{"compound": "As dangling bond (backed by two Ga and one In) with Se in place of the As near the interface of Al2O3 on In0.5Ga0.5As(110)", "system": "0.6 Å inside In0.5Ga0.5As from interface 1, the top In0.5Ga0.5As (110) surface capped by Al2O3", "method": "DFT-r2SCAN", "remark": "one site in one model; one charge is only metastable; the same calculation in HSE06 missed its lab check", "transition level above valence band of In0.5Ga0.5As (+1/0) [eV]": -0.31}